Computed values

[r²SCAN+rVV10] glassy Ta2O5, one He atom, at one cell's bottleneck, in a ring of 6 Ta and 6 O atoms, centred 1.73 Å from the nearest atom of the undisturbed glass, closest contact He to O 2.09 Å (remark: not checked against measurements; a learned potential made the glass): percolation barrier for permeation through the glass, measured from the free gas = 0.81 eV, diffusion energy barrier ΔE_diff (top of the easiest pathway through the glass, with the lowest-energy site as zero) = 0.83 eV, ZPE correction to the permeation barrier = 0.06 eV